Simulation summary

| Crystal | Case | Method | Remark | Result |
|---|---|---|---|---|
| gas-phase reaction InMe3(CO) → InMe3 + CO | - | ωB97M-V//PBE0-D3(BJ) | this method missed its lab check | DH_298 (bond dissociation enthalpy) 15.9 kJ mol⁻¹; ΔG (298 K, 1 bar) -21 kJ mol⁻¹; ΔG (500 K, 1 bar) -48 kJ mol⁻¹; ΔG (700 K, 1 bar) -74 kJ mol⁻¹ |
| missing oxygen atom in a low-density amorphous InGaZnO4 network of 4.75 g/cm³ | simulation cell of 168 atoms, sample ID 8, Fermi level at the conduction band bottom, energies vs. ½O2 | HSE06 (relaxed in HSE06) | a learned potential made the glass; not checked against measurements | min. E_f over sites (charge state 0) 2.49 eV |